First-principles data

With r²SCAN with half a core hole, we obtain for the O atom (of those within 4 Å) whose 1s level changes most at an O vacancy (charge 0) in amorphous InZnO_x (In/Zn = 1/2) (remark: such values missed their lab check; a learned potential made the glass; some sites may ionize in a larger cell; some sites aren't minima in HSE06; some sites include a lasting rearrangement of the glass) an O K-edge XAS centroid shift std. dev. (1σ, 26 sites) of 0.18 eV, a first-moment (centroid) shift ΔE of the O K-edge absorption versus the same atom in the defect-free host, mean for the 8 sites coordinated to 2 In and 2 Zn of -0.13 eV, a first-moment (centroid) shift ΔE of the O K-edge absorption versus the same atom in the defect-free host, mean for the 3 sites coordinated to 1 In and 2 Zn of 0.09 eV and a first-moment (centroid) shift ΔE of the O K-edge absorption versus the same atom in the defect-free host, mean for the 9 sites coordinated to 1 In and 3 Zn of -0.08 eV. Calculations on the O atom (of those within 4 Å) whose 1s level changes most at an O vacancy (charge 0) in amorphous In-Ga-Zn oxide (In:Ga:Zn = 10:1:1) with r²SCAN with half a core hole (remark: such values missed their lab check; a learned potential made the glass; some sites may ionize in a larger cell; some sites aren't minima in HSE06; some sites include a lasting rearrangement of the glass) yield an O K-edge XAS centroid shift std. dev. (1σ, 26 sites) of 0.26 eV, a first-moment (centroid) shift ΔE of the O K-edge absorption versus the same atom in the defect-free host, mean for the 4 sites coordinated to 2 In and 1 Ga of -0.05 eV, a site-matched ΔEc of the O K edge relative to the pristine host, averaged over 6 sites bonded to 3 In of -0.16 eV and a site-matched ΔEc of the O K edge relative to the pristine host, averaged over 8 sites bonded to 4 In of -0.32 eV.